First-principles data

| formula | symmetry | system | measured | functional | remark | phonon thermal conductivity [W/m·K] | lattice contribution to thermal conductivity in the isotopically pure limit [W/m·K] | lattice thermal conductivity at a grain size of 100 nm [W/m·K] | lattice heat diffusivity [mm²/s] | heat capacity at constant volume (Cv) [MJ/(m³ K)] | anharmonic phonon line width in % of frequency (heat-capacity-weighted average) |
|---|---|---|---|---|---|---|---|---|---|---|---|
| Ca2Sc2Si2O | I4/mmm | 300 K | - | r2SCAN | metallic, and in good metals electrons carry most of the heat; the lattice part leaves out scattering by electrons, so may be too high | 8.3 | 8.4 | 5.1 | 4.6 | 1.81 | 1.3 |
| monostrontium ruthenate | C2/m | 300 K | SrRuO3 (perovskite, Pnma): thermal conductivity 5.97 W/(m K) | r2SCAN | - | 11 | 11 | 6.9 | 4.2 | 2.50 | 1.3 |